Calculated properties

With ωB97M-V//r²SCAN+rVV10, we obtain for HBr adsorbed on fluorinated α-Al2O3(0001), with 5.1 terminal F and 5.1 bridging F per nm² (coverage 0.73 per nm², intact) (remark: not checked against measurements) an adsorption energy E_ads (negative = exothermic) of -0.33 eV.
With r²SCAN+rVV10, we obtain for one N2 molecule in amorphous Ga2O3 (at one cell's bottleneck, centred 1.81 Å from the nearest atom of the undisturbed glass, closest contact N to O 2.26 Å) (remark: not checked against measurements; a learned potential made the glass; bonds of the glass change; for the intact gas, which may also react with the glass; the barrier is only a lower bound for its path) an energy barrier for permeation from the gas phase to the highest saddle point on the most favourable path through the glass of 3.42 eV, an E_TS − E_min for diffusion (TS: highest point of the easiest path through the glass, min: lowest-energy site) of 2.54 eV and a permeation-barrier zero-point correction ΔE_ZPE of 0.07 eV.
Calculations on an O atom (bonded to 1 Ga and 2 Zn; to 2 Ga and 2 Zn without the defect; 1.92 Å from the defect) at an O vacancy (charge +2; the missing O was bonded to 1 Ga and 3 Zn; nearest metals Zn at 2.3 Å, Zn at 2.4 Å, Zn at 2.7 Å, Ga at 3.0 Å and Ga at 3.5 Å) in a-GaZnO (Ga:Zn = 1:2) with HSE06 on r²SCAN geometries (remark: such values missed their lab check; a learned potential made the glass) yield an electric quadrupole coupling constant C_Q of the O-17 nucleus of 5.08 MHz.
With DFT-PBEsol, we obtain for solute Bi at the Mo(110)/bcc-Ta(110) CSL heterointerface (one solute atom per 0.63 nm², with Ta strained 1.1% and 1.1% to fit a 9:8 surface-cell match at 19.5° rotation) (remark: the same calculation in r2SCAN missed its lab check; an idealized interface, with no sites tried inside the Ta; an atom of the conductor has entered the other material) a change in ideal work of separation per segregant atom, Rice-Wang thermodynamic model, segregant on the Mo fracture surface (negative if embrittling) of -4.91 eV.
With r²SCAN on HSE06 geometries, we obtain for an Ir_Zr center in monoclinic O2Zr (charge +1, spin 1, about C1 symmetry, nucleus: Zr with 7 O at 2.02 to 2.37 Å, 3.43 Å from the atom with the most spin) (remark: the ground state is unsure) a ∫(ρ↑ − ρ↓) dV over the atom's Voronoi cell of 0.004 electrons.
Calculations on the (Si_Al + Si_Al) complex in zincblende AlAs in F-43m (charge 0, atom: Si with 4 As at 2.34 to 2.41 Å, part of the defect) with r²SCAN ΔSCF (remark: such values missed their lab check; one k-point can split like atoms by about 0.3 eV; the frozen core may make Si's shifts 10 to 20% too large) yield an initial-state contribution to the Si 2p core-level shift relative to substitutional Si on the Al site in charge state +1 of -0.55 eV.
With r²SCAN+rVV10//rev-vdW-DF2, we obtain for MoF3/Mo3Si(110) (Si-terminated, Si precoverage 17.7 nm⁻²) (surface cell area 1.35 nm²) (remark: the same calculation in rev-vdW-DF2 missed its lab check on clean surfaces; an adsorbed state may be short-lived; the search may have missed a lower arrangement of the layer) an E_ads (negative if bound) of -3.02 eV and a change in E_ads with respect to the pristine surface (positive = less strongly bound) of 0.62 eV.
Calculations on the band of the Al-C stretch of CH3 bonded to Al (mixed with the motion of the slab's own bonds; one mode per cell) at the reacting site after the step AlMe2* → AlMe* + Me* (earlier: AlMe3 monomer dissociates at its bond to Me) on bare amorphous InGaZnO4 (1.2 nm² cell) with DFT-PBEsol (remark: not checked against measurements; one small patch, and a learned potential made the glass; the product may have lower forms) yield an infrared intensity per cell for polarization perpendicular to the surface of 0.8 km/mol.
With DFT (r2SCAN), we obtain for oxygen vacancy near the a-HfO2/a-SiO2 interface (model 2) (1.0 Å into the amorphous HfO2 from interface 1, total charge 0, reaction: the O vacancy + H2 → 2 H on its cations) (remark: one path at one site in one model; the H2 is bound to the site; not checked against measurements) a transition-state energy relative to the isolated neutral site and gas-phase H2 of 0.53 eV and an E_FS − E(site⁰) − E(H2, gas) of -0.78 eV.
With RPBE, we obtain for the (112)[1-10] symmetric tilt grain boundary in C11b WSi2 (loaded normal to the GB at 0 K, lateral dimensions fixed, 42-site bicrystal, minimum width 4.5 Å, GB spacing 14 Å, 450 eV cutoff, strain relative to the clean bicrystal length, tension positive) (remark: not fully relaxed) a normal stress σ_n (ε = 12%) of 13.1 GPa.
Calculations on an ordered monolayer of the thiol C10H5F17S (R-SH → RS* + ½ H2, R = 1H,1H,2H,2H-perfluorodecyl) on adsorbate-free Ti(0001) surface (2.69 molecules/nm², 1 per cell) with rev-vdW-DF2 (remark: r2SCAN+rVV10's magnetism here may be an artefact; without spin, though the layer may be magnetic) yield a tail gauche bond count of 1 per cell, a mean number of adsorbate–substrate bonds of 4 per molecule and an average S–Ti bond length (molecule–surface) of 2.61 angstrom.
With HSE06+D3(BJ), we obtain for the H interstitial near the amorphous Al2O3/monolayer MoS2 interface (at a depth of 0.4 Å inside the single-layer MoS2 measured from interface 1, with 1 O bond(s) in the +1 charge state and 1 S bond(s) in the -1 charge state) (remark: one site in one model; a metastable level; includes a wider rearrangement of the stack; this method missed its lab check; includes rebonding) a 1D configuration coordinate offset ΔQ, charge states 0/-1 of 5.0 amu^½ Å.
With DFT (LDA), we obtain for polar orthorhombic (Pca2_1) ZrO2, Sr on 3.12% of cation sites, compensating O vacancies on 1.56% of O sites, uncompensated O vacancies on 1.56% of O sites (zero stress, one Zr31SrO62 special quasirandom structure (SQS)) (remark: not checked against measurements) a polycrystalline bulk modulus in the Hill approximation of 211 GPa and a G_H of 99 GPa.
With r²SCAN molecular dynamics, we obtain for one impact of a neutral 5 eV Cl atom on adsorbate-free Ru(0001) (impacting along the normal, in-plane distances 0.77 Å from the uppermost Ru and 1.30 Å from an Ru 2.0 Å below the top, at 0 K) (remark: the total energy wasn't well conserved; one trajectory, not a mean) an E_kin of the remaining atoms at the final time step (395 fs) of 3.34 eV, a rise in the system's potential energy when the run ends at 395 fs of -0.54 eV and an E_diss (damping into the surrounding solid, end of the 395 fs run) of 2.05 eV.
Calculations on the protonolysis reaction GaF3 + HN(CH3)2 → Ga(N(CH3)2)F2 + HF in the gas phase with r²SCAN-D4//ωB97X-D3(BJ) yield a H(products) − H(reactants) at 298 K of 23.6 kJ mol⁻¹.
Calculations on the etch step F2(g) → F (on 1 In and 1 O) + F (on 2 In), with the surface's In-O parted (F2 breaking its F-F bond) on bare bixbyite In2O3(111) (1.78 nm² cell) with rev-vdW-DF2//r²SCAN+rVV10 (remark: not checked against measurements) yield an energy of adsorption before reaction (negative = favourable) of -0.50 eV, a reaction energy ΔE_r (product relative to isolated reactants) of -2.66 eV and a reaction energy of the same dissociation, from separated reactants to the lowest product found (bonding may differ from the equation) of -2.88 eV.
Calculations on the (N_i + Va_Zr) complex in AlZr in Cmcm with PBEsol + defect scattering theory (remark: not checked against measurements; only metastable, as the same atoms are lower as a pair) yield a Δρ_0,avg/c in the dilute limit of 52.7 μΩ cm per at.%.
With DFT (r2SCAN), we obtain for an H atom (of a hydroxyl; nearest O at 0.987 and 1.68 Å; its O has Ga at 1.84 Å (which has 4 O), Zn at 2.03 Å (4 O)) at interstitial H (charge +1; as a hydroxyl; nearest metals Zn at 2.3 Å, Zn at 2.4 Å, Zn at 2.4 Å, Ga at 2.6 Å and Zn at 3.1 Å) in a-GaZnO (Ga:Zn = 1:5) (remark: such values missed their lab check, which had only other elements; a learned potential made the glass; includes a lasting rearrangement of the glass) a ²H C_Q of 0.223 MHz and a quadrupolar asymmetry of 0.09.
Calculations on one additional Ir atom in a densified amorphous SiO2 network (charge state 0, averaged over the lowest-energy site in each cell) with HSE06 on r²SCAN geometries (remark: not checked against measurements; the glass is a bond-switching model) yield a solution energy with a gas-phase Ir atom as reference of -1.74 eV.
With DFT (r2SCAN), we obtain for an O atom (bonded to 4 In; 3.57 Å from the defect) at an O vacancy holding one H (charge +1; as H on metal; the missing O was bonded to 2 In and 2 Ga; nearest metals Ga at 1.8 Å, In at 2.2 Å, Ga at 2.3 Å, In at 2.4 Å and Ga at 3.4 Å) in a-InGaO (In:Ga = 2:1) (remark: such values missed their lab check; a learned potential made the glass; the structure isn't a minimum in HSE06) an electric quadrupole coupling constant C_Q of the O-17 nucleus of -2.78 MHz and a quadrupolar asymmetry of 0.74.
Calculations on a Br atom (in Br3Si; bonded to Si, and to Hf of the surface; one of 2 alike) of reacted SiBr4 (split into Br3Si (on Hf and O) and Br (on Hf)) on clean monoclinic HfO2(-111) slab (adsorbate coverage of 0.76 per nm²) with r²SCAN on r²SCAN+rVV10 geometries (remark: other products may be lower) yield a Br Bader charge (ground state) of -0.66 e, a final-state Bader charge of Br, including the core-hole charge of 0.05 e, an adsorbate Bader electron gain in the core-hole state (overstates charge transfer) of 0.15 and a range of initial-state Br 3d5/2 core-level shifts among like atoms (max − min) of 0.07 eV.
With G0W0@ωB97X-D3(BJ)//ωB97X-D3(BJ), we obtain for gaseous RhCp(CO)(N2) (name: carbonyl(cyclopentadienyl)(dinitrogen)rhodium) (remark: not checked against measurements) an E_B of occupied level 7 (numbered from the HOMO, degenerate levels grouped) of 13.4 eV, an E_B of occupied level 8 (numbered from the HOMO, degenerate levels grouped) of 13.7 eV, an E_B of occupied level 9 (numbered from the HOMO, degenerate levels grouped) of 14.4 eV, an E_B of occupied level 10 (numbered from the HOMO, degenerate levels grouped) of 15.3 eV, an E_B of occupied level 11 (numbered from the HOMO, degenerate levels grouped) of 15.8 eV and an E_B of occupied level 12 (numbered from the HOMO, degenerate levels grouped) of 16.4 eV.
Calculations on [Sn(NH2OH)(OH)(H2O)2]⁺(aq) (distorted seesaw, singlet, ligand bound by 1 O on N, protonated at amine N; ligand, in any protonation state: hydroxylamine) with ωB97M-V/SMD//B3LYP-D4 with no outer waters yield a HOMO energy of -9.563 eV, a lowest virtual orbital energy ε_L (possibly a diffuse state) of 0.590 eV, a solvation free energy (continuum model) of -313.2 kJ mol⁻¹ and a dipole moment μ about the centre of mass of 6.54 D.
Calculations on an ordered monolayer of the sulfonic acid C4H10O3S (R-SO3H → RSO3* + ½ H2, R = butyl) on unmodified TiN (100) surface (3.74 molecules/nm², 1 per cell) with rev-vdW-DF2 yield a tail gauche bond count of 0 per cell, a mean number of adsorbate–substrate bonds of 2 per molecule and an average O–Ti bond length (molecule–surface) of 2.08 angstrom.